{"formula": "C38-type AlMnGe", "xc": "r2SCAN", "shear modulus [GPa]": 72, "Young's modulus [GPa]": 177}
{"formula": "CrB-type VB", "sg": "Cmcm", "xc": "r2SCAN", "shear modulus [GPa]": 247.2, "Young's modulus [GPa]": 577}
{"formula": "LiAl2B6", "sg": "P6/mmm", "xc": "PBE", "shear modulus [GPa]": 82, "Young's modulus [GPa]": 207}
{"formula": "ZrRhAs", "sg": "Pnma", "xc": "r2SCAN", "shear modulus [GPa]": 88, "Young's modulus [GPa]": 229}
{"formula": "Tm2Te3", "sg": "R-3m", "case": "no spin", "xc": "r²SCAN+rVV10", "shear modulus [GPa]": 17.5, "Young's modulus [GPa]": 43.5}
{"formula": "orthorhombic V3BC", "sg": "Cmcm", "xc": "r2SCAN", "shear modulus [GPa]": 133, "Young's modulus [GPa]": 340}
{"formula": "orthorhombic Mo3B4", "sg": "Immm", "xc": "r2SCAN", "shear modulus [GPa]": 191, "Young's modulus [GPa]": 479}
{"formula": "cubic SnLu3B", "sg": "Pm-3m", "xc": "r2SCAN", "shear modulus [GPa]": 66, "Young's modulus [GPa]": 154}